crystal & symmetry & case & theory & remark & result \\
\hline
Si–C bond cleavage in the low-k organosilicate cluster model Si(OSiH3)(OH)2–CH3 by F⁻ with NH4⁺ in aqueous solution & - & 3 further explicit waters, etchant at 1 mol/L, its parts already together, associative path & ωB97M-V/C-PCM//B3LYP-D4 & this method missed its lab check; the change with temperature is unreliable & log10(k_Eyring/s⁻¹) per bond at 80 °C with 1 mol/L pre-associated etchant -12.9 \\
cubic Y2O3 & Ia-3, no. 206 & copper-for-yttrium substitution (Cu_Y), charge 0, spin 1, on the Y site with 6 O at a mean 2.28 Å, about S6 symmetry, nucleus: O with 1 Cu at 2.13 Å and 3 Y at 2.28 to 2.32 Å, 2.13 Å from the atom with the most spin, mean of 6 alike & r2SCAN on HSE06 geometries & in a test radical the isotropic part was over 25% off the all-electron value & isotropic part of the ¹⁷O hyperfine tensor -25.0 MHz; ¹⁷O dipolar hyperfine coupling T (A∥ = a_iso + 2T) -13.6 MHz \\
m-HfO2 & - & defect pair of a sulfur-for-oxygen substitution and a barium-for-hafnium substitution (S_O–Ba_Hf), charge +1, spin 1/2, on the O site with 3 Hf at a mean 2.08 Å, about C1 symmetry, nucleus: S with 2 O at 1.66 to 2.02 Å, 3 Hf at 2.48 to 3.21 Å and 1 Ba at 2.84 Å, part of the defect and with the most spin & r2SCAN on HSE06 geometries & this charge is never the stable one & spin density integrated over the atom's Voronoi cell 0.481 electrons \\
P & Cmce & black-phosphorus-type structure, axes a < c < b, in tension along [001], other stresses relaxed & r2SCAN+rVV10 & - & transverse strain ε⊥ orthogonal to [100] and the load under an applied tensile strain of 30% -7.4 %; transverse strain ε⊥ orthogonal to [100] and the load under an applied tensile strain of 32.5% -10.3 % \\
reaction Ti(cyclo[CCHCHCHCH])(N(CH3)2)3* → Ti(N(CH3)2)3* + cyclo[CCHCHCHCH]* on Si/Ti-terminated C54-TiSi2(131) (axes a < b < c) & - & - & rev-vdW-DF2 & the barrier may be too low, as DFT didn't follow the whole path & Ti–C distance in the transition state, breaking bond 2.85 Å; TS imaginary mode frequency with a frozen slab (absolute value) 32 1/cm; net charge on the adsorbate at the saddle point (Bader partitioning) -1.04 e; ZPE(TS) − ZPE(reactant state) -0.08 eV \\
amorphous Ga2O3 & - & Ga atom (bonded to 4 O; 3.81 Å from the defect) at an O vacancy holding one H (charge +1; as H on metal; the missing O was bonded to 3 Ga; nearest metals Ga at 1.9 Å, Ga at 2.0 Å, Ga at 2.4 Å, Ga at 2.8 Å and Ga at 3.6 Å) & r²SCAN & not checked against measurements; a learned potential made the glass; without the cell's charged background, about 0.2 eV higher per unit of positive charge; with the core hole its sign may differ & initial-state Ga 1s core-level binding energy shift relative to the Ga average in the defect-free film 0.29 eV; Ga 1s binding energy shift without final-state effects, relative to the same atom in the absence of the defect 0.19 eV \\
HfO2-on-SiO2 dielectric stack on the (001) surface of silicon & - & O atom (bonded to 1 Si at 1.56 Å and 1 Hf at 2.00 Å with an angle of 126°; 4.0 Å from the defect's centre; 0.1 Å into the amorphous HfO2 from the SiO2/HfO2 interface nearest the channel's upper face) at an O vacancy (charge 0; 3.5 Å into the amorphous HfO2 from the SiO2/HfO2 interface nearest the channel's upper face) in a stack & r2SCAN ΔSCF on HSE06 geometries & atoms' shifts narrowly missed their lab check; one small model of the interface; includes this model's interface dipole & O 1s CLS vs. the average BE in the interior of the defect-free a-SiO2 layer atop the channel -1.65 eV \\
Si2H6 adsorbed on Si-terminated CoSi2(111) precovered with 3.4 acac per nm² & - & 1.49 nm² cell, acac: acetylacetonate & rev-vdW-DF2 & the layer has a lower arrangement that the search missed & net Bader charge of the adsorbate 0.00 e; change in surface work function after adsorption 0.06 eV; highest-frequency harmonic mode of the adsorbate 2180 1/cm \\
the reaction SiH3Cl* → SiH2Cl* + H* on Si-terminated tetragonal WSi2(112) precovered with 14.5 Si per nm² & - & 1.24 nm² cell & harmonic transition-state theory on r2SCAN+rVV10//rev-vdW-DF2 & the same calculation in rev-vdW-DF2 missed its lab check on clean surfaces' barriers; the surface itself rearranges; the layer rearranges into a lower form than its reference; an adsorbed state may be short-lived; the search may have missed a lower arrangement of the layer & base-10 logarithm of the forward reaction rate constant in s⁻¹ at 200 °C 8.1; base-10 logarithm of the forward reaction rate constant in s⁻¹ at 300 °C 8.6; base-10 logarithm of the forward reaction rate constant in s⁻¹ at 400 °C 9.0 \\
B- and P-doped silica glass with B:P:Si = 3:2:14 (simulated as Si28B6P4O75) & - & reaction P-O + HCl → P-Cl + H-O of one molecule with one P-O bond, lowest found in a search over such bonds & r2SCAN+rVV10 & this method missed its lab check on reaction energies; the glass is a bond-switching model & energy of reaction from the separated gas molecule and glass, negative when energetically favored -0.19 eV \\
rutile TiO2 & P42/mnm & Rh on Ti's site, charge +1, spin 1, about Cs symmetry, nucleus: O with 1 Rh at 1.96 Å and 2 Ti at 1.96 to 2.00 Å, 1.96 Å from the atom with the most spin, mean of 4 alike & HSE06 & - & p-projected spin magnetization within the atom's PAW sphere 0.066 electrons \\
H abstraction from CH3CH(CH3)OH* forming CH3CH(CH2)OH* and H* on Ir(111) functionalized with 3.1 acac per nm² & - & 1.61 nm² cell, acac: acetylacetonate & RPBE//rev-vdW-DF2 & the layer has a lower arrangement that the search missed; the layer rearranges into a higher form than its reference, and a lower one may exist; the search may have missed a lower arrangement of the layer & TS energy vs. gas-phase reactant 2.84 eV \\
zinc-blende-phase AlN alloyed with P on 2.08% of the anion sublattice & - & stress-free, Al48PN47 cell & r2SCAN+rVV10 & the same calculation in HSE06 missed its lab check & theoretical band gap (counting any defect levels) 2.96 eV \\
As on Ga's site with added H near the interface of Al2O3 on cation-terminated In0.5Ga0.5As(001) & - & 0.6 Å into the In0.5Ga0.5As from interface 1, the upper cation-terminated (001) face of In0.5Ga0.5As against Al2O3 & HISS & one site in one model; one charge is only metastable; the passivant doesn't stay bonded at the defect; includes a wider rearrangement of the stack; the same calculation in HSE06 missed its lab check & thermodynamic charge transition level ε(+2/+1) referenced to the In0.5Ga0.5As valence band maximum -0.48 eV; thermodynamic charge transition level ε(+1/0) referenced to the In0.5Ga0.5As valence band maximum 1.15 eV \\
amorphous indium gallium zinc oxide with an atomic ratio of In:Ga:Zn = 2:1:2 & - & O atom (bonded to 2 In and 1 Zn; 2.71 Å from the defect) at an O vacancy (charge 0; the missing O was bonded to 3 In and 1 Zn; nearest metals In at 1.7 Å, Zn at 1.8 Å, In at 2.1 Å, In at 2.6 Å and Zn at 3.5 Å) & r²SCAN & such values missed their lab check; a learned potential made the glass & ¹⁷O quadrupolar coupling constant C_Q 5.66 MHz; electric field gradient asymmetry parameter 0.79 \\
otherwise clean Si0.25Ge0.75(001)-2×1 & - & band of the Si-H stretch of SiH bonded to two Ge and Si (one mode per cell) at the reacting site before the step Cl* + H* → HCl(g) (at neighbouring atoms of two dimers in one row (Si-Cl and Si-H)), 2.5 nm² cell & PBEsol & not checked against measurements & per-cell infrared absorption intensity for light polarized normal to the surface 9.5 km/mol \\